## CuAl (C2/m), off-center H on Al's site, the 2d Al site, cell with β = 125°
DFT-PBEsol results
remark: not checked against measurements
formation energy relative to that of H's most stable site (extreme Cu-rich limit, where a native defect costs no energy): 0.40 eV
formation energy relative to that of H's most stable site (extreme Al-rich limit, where a native defect costs no energy): 1.02 eV
formation energy relative to that of H's most stable site (chemical potentials midway between their two extremes): 0.63 eV

## single Si dopant replacing a host atom 3.0 Å under the Mo(100) surface
BEEF-vdW on rescaled rev-vdW-DF2 geometries results
remark: the same calculation in rev-vdW-DF2 missed its lab check on pure metals
substitution energy (Si taken from solid Si, Mo returned to solid Mo): -0.59 eV
segregation energy (from the like site 4.6 Å deep, negative if this site is favored): -0.50 eV

## surface reaction CNH2_ads → NH2_ads + C_ads at the Al/Co-terminated (110) surface of CoAl
harmonic transition-state theory on rev-vdW-DF2 results
remark: this method missed its lab check on barriers
log10 of the forward rate constant in s⁻¹ (200 °C): -2.9
log10 of the forward rate constant in s⁻¹ (300 °C): -0.1
log10 of the forward rate constant in s⁻¹ (400 °C): 1.8
log10 of the backward rate constant in s⁻¹ (300 °C, per site at unit coverages): 3.9

## isolated neutral Si–P atom pair, lowest-lying state found, central collision (b = 0), energy in the centre-of-mass frame
scalar-relativistic Hartree-Fock results
remark: not checked against measurements
distance of closest approach (at 1000 eV): 0.4067 Å
distance of closest approach (at 3000 eV): 0.2451 Å

## InN (P63mc), interstitial H at the I1 stacking fault on (0001), charge +1
DFT-r2SCAN results
Bader charge of H (on the lowest site in the fault): 0.23 e
distance from H to its nearest atom (on the lowest site in the fault): 1.017 Å
Bader charge of H (far from the fault): 0.23 e
distance from H to its nearest atom (far from the fault): 1.017 Å

## substitutional defect F_Se in an unsupported 1T-HfSe2 sheet one monolayer thick
dielectric-dependent range-separated hybrid r²SCAN results
remark: a shallow level, mostly set by the cell's size; depends on the cell's size; such values missed their lab check
transition level above valence band (+1/0): 1.52 eV
transition level below conduction band (+1/0): 0.54 eV
transition level relative to the vacuum level (+1/0): -4.98 eV

## Si (Fd-3m), cleavage on the (100) plane, cut between atomic planes 1.36 Å apart
DFT-r2SCAN results
largest atomic magnetic moment (rigidly separated, far apart): 0.08 μB

## amorphous HfO2 with 6.7 OH per 100 Å² of surface, reaction C4H10O3P* + H* → BuPO3H2 at a full inhibitor layer of butylphosphonic acid (bound by BuPO3H2 + OH* → PC4H10O3* + H2O; 3.3 per nm²), A = 1.19 nm² per cell
transition-state theory on r²SCAN+rVV10 results
remark: this method missed its lab check on layers' densities and losses; one patch of a glass that a learned potential made; other bonds change too; with estimated vibrations
Arrhenius activation energy of desorption of the gaseous product (250 °C): 3.13 eV
log10 of the prefactor of desorption of the gaseous product in s⁻¹ (250 °C): 21.0
log10 of the rate constant of desorption of the gaseous product in s⁻¹ (250 °C): -9.2

## CuSe (Cmcm), r²SCAN geometry, a < b < c setting
HSE06 + Boltzmann transport with a constant mean free path results
remark: not checked against measurements
transverse orbital magnetoresistance Δρ/ρ (averaged over three axes, with field times mean free path at 100 T nm): 0.79 %
transverse orbital magnetoresistance Δρ/ρ (averaged over three axes, with field times mean free path at 1000 T nm): 30 %
longitudinal orbital magnetoresistance Δρ/ρ (averaged over three axes, with field times mean free path at 100 T nm): 0.42 %
longitudinal orbital magnetoresistance Δρ/ρ (averaged over three axes, with field times mean free path at 1000 T nm): 5.4 %

## solid Pd(C10H5F7NO)2 (C10H5F7NO has SMILES [O-]C(=Cc1ccccn1)C(F)(F)C(F)(F)C(F)(F)F), molecular crystal, SG P21/c, 2 f.u./primitive cell
PBE0-D4//rev-vdW-DF2 results
remark: the same calculation in rev-vdW-DF2 missed its lab check on differences between like compounds
static sublimation energy (no vibrations): 150.5 kJ/mol
sublimation enthalpy at 298 K (estimated as the static energy minus 2RT): 145.5 kJ/mol
D4 dispersion part of the static sublimation energy: 171.7 kJ/mol

## gas-phase reaction Sc(NEtMe)3 → Sc(NEtMe)2 + NEtMe
a collision-limit estimate on r²SCAN-D4//PBE0-D3(BJ) results
remark: not checked against measurements
log10 of an upper bound on the high-pressure rate constant in s⁻¹ (200 °C): -16.9
log10 of an upper bound on the high-pressure rate constant in s⁻¹ (300 °C): -10.4
log10 of an upper bound on the high-pressure rate constant in s⁻¹ (400 °C): -5.8

## the first intermediate in the aqueous cleavage of the Si-N bond of Si(NH2)2F-NHSiH3 (a cluster model of silicon nitride) by water (helped by ethylenediamine), 3 further explicit waters, etchant at 1 mol/L, associative path; at this point: adduct
ωB97M-V/SMD//B3LYP-D4 results
Si-N Wiberg bond order (bond to the leaving group): 0.72
intrinsic atomic orbital charge on the central Si: 1.78 e
intrinsic atomic orbital charge on the leaving N: -1.18 e
Si-O Wiberg bond order (new bond): 0.40